Computed values

According to r²SCAN+rVV10, the 121Sb Mössbauer spectrum of La8SbAs3Te4 (space group R-3m) has an isomer shift (IS) at the Sb site relative to InSb of 1.17 mm/s, an eQV_zz(Sb) of -0.72 mm/s, a Vzz(Sb) of 1.65 ×10²¹ V/m² and an electric field gradient asymmetry η at the antimony nucleus of 0.00.

At the r²SCAN level, the Mössbauer hyperfine parameters of 121Sb in Ni9Ga2Sb (space group P4/mmm) shows an isomer shift (IS) at the Sb site relative to InSb of 2.73 mm/s, an eQV_zz(Sb) of -2.12 mm/s, a Vzz(Sb) of 4.84 ×10²¹ V/m² and an electric field gradient asymmetry η at the antimony nucleus of 0.00.

According to r²SCAN, the Mössbauer hyperfine parameters of 121Sb in ZrTcSb (space group I4/mmm) has an isomer shift (IS) at the Sb site relative to InSb of 2.34 mm/s, an eQV_zz(Sb) of 1.68 mm/s, a Vzz(Sb) of -3.83 ×10²¹ V/m² and an electric field gradient asymmetry η at the antimony nucleus of 0.00.

At the r²SCAN level, the Mössbauer hyperfine parameters of 121Sb in V5B2Sb (space group I4/mcm) shows an isomer shift (IS) at the Sb site relative to InSb of 2.75 mm/s, an eQV_zz(Sb) of -3.72 mm/s, a Vzz(Sb) of 8.49 ×10²¹ V/m² and an electric field gradient asymmetry η at the antimony nucleus of 0.00.

According to r²SCAN, the Mössbauer hyperfine parameters of 121Sb in Hf4Bi2SbP (space group P-3m1) has an isomer shift (IS) at the Sb site relative to InSb of 2.03 mm/s, an eQV_zz(Sb) of -1.14 mm/s, a Vzz(Sb) of 2.60 ×10²¹ V/m² and an electric field gradient asymmetry η at the antimony nucleus of 0.00.

According to r²SCAN+rVV10, the Mössbauer hyperfine parameters of 121Sb in La3SbPO (space group P21/m) has an isomer shift (IS) at the Sb site relative to InSb of 1.19 mm/s, an eQV_zz(Sb) of -2.85 mm/s, a Vzz(Sb) of 6.50 ×10²¹ V/m² and an electric field gradient asymmetry η at the antimony nucleus of 0.06.

At the r²SCAN+rVV10 level, the Mössbauer hyperfine parameters of 121Sb in hexagonal trisodium antimonide (space group P63/mmc) shows an isomer shift (IS) at the Sb site relative to InSb of 1.24 mm/s, an eQV_zz(Sb) of -1.27 mm/s, a Vzz(Sb) of 2.89 ×10²¹ V/m² and an electric field gradient asymmetry η at the antimony nucleus of 0.00.

At the r²SCAN+rVV10 level, the Mössbauer hyperfine parameters of 121Sb in NaSnSbTe3 (space group P3m1) shows an isomer shift (IS) at the Sb site relative to InSb of -6.85 mm/s, an eQV_zz(Sb) of -0.42 mm/s, a Vzz(Sb) of 0.96 ×10²¹ V/m² and an electric field gradient asymmetry η at the antimony nucleus of 0.00.

According to r²SCAN, the 121Sb Mössbauer spectrum of Ag3SbO4 (space group P4122) has an isomer shift (IS) at the Sb site relative to InSb of 7.17 mm/s, an eQV_zz(Sb) of -1.95 mm/s, a Vzz(Sb) of 4.44 ×10²¹ V/m² and an electric field gradient asymmetry η at the antimony nucleus of 0.08.

At the r²SCAN+rVV10 level, the Mössbauer hyperfine parameters of 121Sb in Na2AgSbCl6 (space group R3) shows an isomer shift (IS) at the Sb site relative to InSb of -10.63 mm/s, an eQV_zz(Sb) of -0.11 mm/s, a Vzz(Sb) of 0.24 ×10²¹ V/m² and an electric field gradient asymmetry η at the antimony nucleus of 0.00.

According to r²SCAN, the Mössbauer hyperfine parameters of 121Sb in Nb6BiSb (space group Pm-3) has an isomer shift (IS) at the Sb site relative to InSb of 3.27 mm/s and an eQV_zz(Sb) of 0.00 mm/s.

According to r²SCAN+rVV10, the Mössbauer hyperfine parameters of 121Sb in FrMgSb (space group P4/nmm) has an isomer shift (IS) at the Sb site relative to InSb of 1.11 mm/s, an eQV_zz(Sb) of 0.06 mm/s, a Vzz(Sb) of -0.131 ×10²¹ V/m² and an electric field gradient asymmetry η at the antimony nucleus of 0.00.

According to r²SCAN, the 121Sb Mössbauer spectrum of KSb(SO4)2 (space group P21/c) has an isomer shift (IS) at the Sb site relative to InSb of -6.84 mm/s, an eQV_zz(Sb) of 12.95 mm/s, a Vzz(Sb) of -29.5 ×10²¹ V/m² and an electric field gradient asymmetry η at the antimony nucleus of 0.08.

According to r²SCAN+rVV10, the Mössbauer hyperfine parameters of 121Sb in BaGaSbS4 (space group P21/m) has an isomer shift (IS) at the Sb site relative to InSb of -5.30 mm/s, an eQV_zz(Sb) of 9.78 mm/s, a Vzz(Sb) of -22.3 ×10²¹ V/m² and an electric field gradient asymmetry η at the antimony nucleus of 0.31.

According to r²SCAN+rVV10, the 121Sb Mössbauer spectrum of La3SbTe2 (space group P-3m1) has an isomer shift (IS) at the Sb site relative to InSb of 1.21 mm/s, an eQV_zz(Sb) of -0.69 mm/s, a Vzz(Sb) of 1.58 ×10²¹ V/m² and an electric field gradient asymmetry η at the antimony nucleus of 0.00.

According to r²SCAN, the Mössbauer hyperfine parameters of 121Sb in Ba2Ag4SbAs3 (space group P-4m2) has an isomer shift (IS) at the Sb site relative to InSb of -1.65 mm/s, an eQV_zz(Sb) of 13.91 mm/s, a Vzz(Sb) of -31.7 ×10²¹ V/m² and an electric field gradient asymmetry η at the antimony nucleus of 0.00.